Computed values

Task: estimate the TM result for the (100) surface of Fr2NbSeBr5 (space group I4mm) (15.1 Å film) (remark: doubtful: it includes the strain energy of another functional's geometry).
Answer: surface energy 0.12 J/m²

Q: What does PET-OMAD-S (machine-learned potential) give for the (101̄0) TiCu₃Al₂ surface (space group P6₃/mmc) (7.1 Å film)?
A: The surface energy is 1.91 J/m².